First-principles data

According to scalar-relativistic r2SCAN, a neutral Lu atom interacting with a neutral Hf atom in vacuum (lowest-lying state found, unrestricted orbitals) has a net number of unpaired electrons at 0.5 Å of 1, a net number of unpaired electrons at 0.6 Å of 1, a net number of unpaired electrons at 0.7 Å of 1, a net number of unpaired electrons at 0.8 Å of 3, a net number of unpaired electrons at 0.9 Å of 1 and a net number of unpaired electrons at 1 Å of 1.

At the RPBE//rev-vdW-DF2 level, the breakup of surface-bound Ru(PF3) into surface-bound Ru and PF3 fragments on (0001)-oriented ruthenium predosed with oxygen to a surface density of 9.8 atoms/nm² (1.02 nm² surface supercell) (remark: the barrier may be too high, as the path starts above the reactants' lowest state; the saddle has no imaginary mode on a rigid slab; the clean surface's value is doubtful) shows a TS energy shift, covered minus clean surface, gas-referenced of 1.91 eV.

At the RPBE//rev-vdW-DF2 level, the reaction Mo(CH2CHCH2)Cp(CO)2* → Mo(cyclo[CCHCHCHCH])(CH2CHCH2)(CO)2* + H* on Mo(110) (remark: this method puts whole depositions too far uphill) shows an energy of reaction with all species adsorbed separately of -0.60 eV.

At the rev-vdW-DF2 level, the reaction NiO(EtCp)* → Ni(EtCp)* + O* on Ni(111) (remark: this method puts whole depositions too far uphill) shows an energy of reaction with all species adsorbed separately of -0.17 eV.

According to transition-state theory on r2SCAN+rVV10 (no better than guessing on published processes), the initial uptake of bis(ethylcyclopentadienyl)ruthenium after the inhibitor aniline (100 Pa; a layer with a one-molecule gap in each cell wherever it stays) on clean W(110) vs. SiOCH modelled as methylated a-SiO2 with 2.8 Si-CH3/nm² and 1.4 OH/nm² (gas-phase precursor at a pressure of 10 Pa) (remark: this method missed its lab check on sticking probabilities; first steps on ideal surfaces, not a film's selectivity; one patch of a glass that a learned potential made; the limits are for a further step that takes 1 s or no time; the slab may have a lower form; this approach missed its lab check on selectivity; uptake on SiOCH is rough; uptake on W(110) may be too high) has a lower limit of the common logarithm of the W(110)-to-SiOCH uptake-rate ratio at 150 °C of 18.8 and an upper estimate of log10 of the uptake rate on W(110) relative to SiOCH at 150 °C of 22.8.

According to r2SCAN+rVV10, the band of the antisymmetric Si-H stretch of SiH2 bonded to Cl and Sn (one mode per cell) at the reacting site after the step SiH2Cl2(g) → SiH2Cl* + Cl* (at the two atoms of one dimer (bare Si and bare Sn)) on otherwise H-covered Si(001)-2×1 (2.4 nm² cell) (remark: the product may have lower forms) has an ω_harm of 2224 1/cm, an anharmonic vibrational frequency in the Morse approximation of 2146 1/cm and a harmonic vibrational frequency upon H-to-D isotopic substitution of 1608 1/cm.

At the RPBE ΔSCF on r2SCAN+rVV10 geometries level, a Cl atom (in ClSi; bonded to Si) of reacted SiCl4 (split into ClSi (on W) and 3 × Cl (on W)) on bare W(110) (coverage 0.88 per nm²) (remark: its lab check passed, but had no case like this; other products may be lower) shows a Cl 2p3/2 BE (vs. EF, one-point calibration to experiment) of 199.16 eV.

According to optB86b-vdW, an antiparallel bilayer of PtS2 on GaS in AbbA CbA stacking (sites lettered from the bottom, anions in capitals, strained to a common lattice) (remark: not checked against measurements) has an electrostatic potential offset between vacuum plateaus (top minus bottom) of -210.6 mV, a wavenumber of the rigid-layer shear mode of 19.4 1/cm and a rigid-layer breathing mode frequency of 27.4 1/cm.

At the r2SCAN+rVV10 level, the etch step *In + *PH2 + HCl(g) → *In-Cl + PH3(g) (HCl turning PH2 into PH3; once the site has reacted with 2 HCl) on bare InP(110) (1.47 nm² cell) (remark: the reference surface relaxed to a lower form) shows a q_Bader(P, reacting atom) at the TS of 0.83 e, a q_Bader(Cl, reacting atom) at the TS of -0.52 e and a q_Bader(H, reacting atom) at the TS of 0.30 e.

According to r2SCAN on HSE06 geometries, C substituting for N (C_N) in c-boron nitride (charge 0, spin 1/2, about C3v symmetry, nucleus: B with 1 C at 1.56 Å and 3 N at 1.56 to 1.59 Å, 1.56 Å from the atom with the most spin, mean of 3 alike) (remark: in a test radical the isotropic part was over 25% off the all-electron value) has an a_iso(¹¹B) of -11.3 MHz and a ¹¹B anisotropic hyperfine constant b (A∥ = a + 2b) of 2.39 MHz.

According to transition-state theory on r2SCAN+rVV10, the reaction Ru(tmm)(CO)3 → Ru(tmm)(CO)2* + CO (Ru(tmm)(CO)3 = tricarbonyl(trimethylenemethane)ruthenium) at a full inhibitor layer of 3-hexyne (bound by hexyne + H* → C6H11*; 2.8 per nm²), less one molecule per cell, on Cu2O(100) with bridging OH at an areal density of 5.6/nm², standing in for copper's native oxide (lateral cell area 1.43 nm², under 10 Pa of gas) (remark: not checked against measurements; with estimated vibrations) has an Arrhenius activation energy referenced to the adsorbed state at 250 °C of 1.69 eV, a log10 of the attempt frequency for reaction from the adsorbed state in s⁻¹ at 250 °C of 11.8, a base-10 logarithm of the unimolecular rate constant from the adsorbed state in s⁻¹ at 250 °C of -4.5, a log10 of the reverse rate constant in s⁻¹ at 250 °C of 8.5, an Arrhenius activation energy for desorption of the gaseous product at 250 °C of 0.66 eV and a log10 of the prefactor of desorption of the gaseous product in s⁻¹ at 250 °C of 15.8.

According to r2SCAN+rVV10, initially bare NiSi(010), in the setting Pnma, whose b is the shortest axis, after adsorbing 28.3 H per nm² (1.13 nm² cell) (remark: a rebuilt layer, which a real surface needn't reach; the starting surface has a lower form) has an avg. Bader partial charge prior to modification, surface Si binding 1 added H of 0.29 e, a mean net atomic charge (Bader) after modification, surface Si with 1 added H neighbors of 1.37 e, a ⟨d⟩ before modification (intact back bonds to Ni and Si, surface Si receiving 1 added H) of 2.365 Å and a post-modification mean length of intact back-bonds to Ni and Si at surface Si sites with 1 added H of 2.345 Å.